{"compound": "kesterite copper zinc germanium sulfide", "system": "W(Zn), 1 in 4", "method": "GGA-PBEsol", "remark": "doubtful", "net spin magnetic moment per cell [μ_B]": 0.291, "largest local magnetic moment (spin contribution) [μ_B]": 0.165}
{"compound": "Sr3GeO5", "space_group": "I4/mcm", "system": "In substituting for Ge, 1 in 4", "method": "r²SCAN", "net spin magnetic moment per cell [μ_B]": 1, "largest local magnetic moment (spin contribution) [μ_B]": 0.232}
{"compound": "KHClI", "space_group": "Pm", "system": "Ba substituting for K, 1 in 8", "method": "GGA-PBEsol", "remark": "doubtful: the moment doesn't fit the electron count, so bands are partly filled on this k-mesh", "net spin magnetic moment per cell [μ_B]": 0.750, "largest local magnetic moment (spin contribution) [μ_B]": 0.135}
{"compound": "Mg₄STe₃", "space_group": "Pmn2₁, orthorhombic", "system": "Sb(S), 1 in 4", "method": "MS1", "net spin magnetic moment per cell [μ_B]": 0.998, "largest local magnetic moment (spin contribution) [μ_B]": 0.256}